* Co3AsP (space group P21/m): r2SCAN+rVV10 crystal density 7.13 g/cc, energy above the lowest-energy combination of other phases 145 meV atom⁻¹, E$_{coh}$ 4.54 eV per atom, electronic DOS g(E$_F$) 0.40 per eV per atom
* orthorhombic SeO$_2$ (space group Cmce, orthorhombic): HSE06 calculated E$_g$ 5.12 eV
* cubic Ru$_4$Co$_3$AgO$_{12}$ (space group Im-3, cubic): r2SCAN crystal density 7.21 g/cc, energy above the lowest-energy combination of other phases 116 meV atom⁻¹, E$_{coh}$ 4.89 eV per atom, electronic DOS g(E$_F$) 0.18 per eV per atom
* monoclinic SnTiY$_2$O$_6$ (space group P2$_1$/m, monoclinic): r2SCAN+rVV10 crystal density 5.18 g/cc, energy above the lowest-energy combination of other phases 36 meV atom⁻¹, E$_{coh}$ 6.72 eV per atom